Computed values

We ran DFT-PBE on WMoZn12 (R-3m) (remark: doubtful) and found that its density of electronic states g(E) within roughly 0.4 eV on either side of the Fermi level is 0.372 states/eV per atom and its spin polarisation of the electronic states near the Fermi level is -12.50 %.

When C₇Mo₆W (P6̄m2) is calculated with DFT-PBE, the density of electronic states g(E) within roughly 0.4 eV on either side of the Fermi level is 0.221 states/eV per atom.